DFT results

Crystal & System & Theory & Distance between Ni and its nearest N neighbour [Å] & Ni–N stretching force constant for the nearest N atom [eV/Å²] & d(Ni–N) for the 2nd closest N atom [Å] & Ni–N stretching force constant for the 2nd nearest N atom [eV/Å²] & 3rd shortest Ni–N interatomic distance [Å] & Spring constant for stretching between nickel and the 3rd closest nitrogen atom [eV/Å²] \\
\hline
c-boron nitride & Ni interstitial defect (Ni_i), uncharged & hybrid DFT (HSE06) & 1.69 & 35.0 & 1.76 & 25.3 & 1.78 & 22.3 \\